Q: What does r²SCAN give for WFe4Pt5 (P4/mmm)?
A: The mean Bader basin volume (W) is 13.2 Å³, the mean Bader basin volume (Fe) is 10.2 Å³ and the mean Bader basin volume (Pt) is 17.6 Å³.